{"compound": "DyPt8P2", "space_group": "C2/m", "method": "r2SCAN", "perceptual lightness L*": 80, "color coordinate a*": 0.00, "yellowness (b*)": 3, "CIELAB chroma C*": 3}
{"compound": "Cr4GaC2S", "space_group": "P-6m2", "method": "r2SCAN", "DOS(E_F) [per eV per atom]": 0.24}
{"compound": "V2FePt2", "space_group": "C2/m", "method": "r2SCAN", "interband imaginary permittivity ε″ at 0.5 eV": 78, "interband imaginary permittivity ε″ at 0.75 eV": 56, "interband imaginary permittivity ε″ at 1 eV": 50, "interband imaginary permittivity ε″ at 1.25 eV": 37, "interband imaginary permittivity ε″ at 1.5 eV": 34, "interband imaginary permittivity ε″ at 2 eV": 27}
{"compound": "Ti4CrGa3", "space_group": "I4/mmm", "method": "r2SCAN", "Cr quadrupolar coupling magnitude [MHz]": 3.04, "position of the highest-frequency peak in the chromium NQR spectrum [MHz]": 1.52}
{"compound": "CaPdSn", "space_group": "Pnma", "method": "r2SCAN", "44 component of the elastic stiffness tensor in Voigt notation [GPa]": 37.9, "55 component of the elastic stiffness tensor in Voigt notation [GPa]": 18.8, "66 component of the elastic stiffness tensor in Voigt notation [GPa]": 22.6}
{"compound": "Ca2Ag5Zn5", "space_group": "Pmmm", "method": "r2SCAN", "mean atoms-in-molecules (AIM) charge on Ca [e]": 1.42, "mean atoms-in-molecules (AIM) charge on Ag [e]": -0.52, "mean atoms-in-molecules (AIM) charge on Zn [e]": -0.05}
{"compound": "Sr3Zr2O7", "space_group": "I4/mmm", "method": "r2SCAN", "EFG V_zz (Zr) [×10²¹ V/m²]": -0.20, "zirconium electric field gradient (EFG) asymmetry parameter": 0.00, "Zr quadrupolar coupling magnitude [MHz]": 0.871, "position of the highest-frequency peak in the zirconium NQR spectrum [MHz]": 0.261}
{"compound": "C16H12BrNO", "space_group": "P-1", "method": "r2SCAN+rVV10 shifted to the HSE06 gap", "optical absorption edge at 1 μm⁻¹ (direct transitions only) [eV]": 3.77, "calculated offset of the absorption onset above the band gap [eV]": 0.14, "optical absorption edge at 10 μm⁻¹ (direct transitions only) [eV]": 3.83, "direct contribution to the absorption coefficient at 589 nm [per μm]": 0.00, "theoretical maximum power conversion efficiency of a 0.5 μm thick solar cell from direct absorption [%]": 0.4}
{"compound": "TaW2Si6", "space_group": "C222", "method": "r2SCAN", "optical reflectivity R at 450 nm [%]": 51, "optical reflectivity R at 550 nm [%]": 52, "optical reflectivity R at 633 nm [%]": 52, "optical reflectivity R at 650 nm [%]": 51}
{"compound": "Sc4NSe3", "space_group": "Cmmm", "method": "r2SCAN", "perceptual lightness L*": 60, "color coordinate a*": 1, "yellowness (b*)": 6, "CIELAB chroma C*": 6}
{"compound": "Ca2Ni3Ir", "space_group": "R-3m", "method": "r2SCAN", "partial DOS of Ca 3d states at E_F per eV and Ca atom": 0.098, "partial DOS of Ni 3d states at E_F per eV and Ni atom": 0.70, "partial DOS of Ir 5d states at E_F per eV and Ir atom": 0.56}
{"compound": "BaHfWN4", "space_group": "P2_1/m", "method": "r2SCAN + spin-orbit coupling", "spin splitting ΔE_VB [meV]": 0.00, "linear-in-k valence-band spin-splitting parameter [eV Å]": 0.00, "conduction-band spin splitting Δ_c [meV]": 0.00, "CB spin-splitting coefficient α [eV Å]": 0.00}
{"compound": "Fe4SnP12", "space_group": "Im-3", "method": "r2SCAN", "V/N [Å3/atom]": 14.1}
{"compound": "Tb2Os3Si5", "space_group": "P4/mnc", "method": "r2SCAN", "V/N [Å3/atom]": 16.2}
{"compound": "SrMgGa2", "space_group": "Pnma", "method": "r2SCAN", "mean atoms-in-molecules (AIM) charge on Sr [e]": 1.36, "mean atoms-in-molecules (AIM) charge on Mg [e]": 1.38, "mean atoms-in-molecules (AIM) charge on Ga [e]": -1.37}
{"compound": "TcAl6", "space_group": "Cmcm", "method": "r2SCAN", "per-atom electron population of the occupied Tc(4d) states": 6.6, "DOS-weighted average of E − E_F over occupied Tc 4d states [eV]": -2.47, "per-atom electron population of the occupied Al(3p) states": 2.1, "DOS-weighted average of E − E_F over occupied Al 3p states [eV]": -4.08}